Q: What does r2SCAN give for monoclinic Ce2MgN2Se2 (space group C2/m)?
A: The energy above the convex hull is 20 meV/atom, the E_coh per atom is 5.23 eV per atom and the calculated density is 6.14 g/cm3.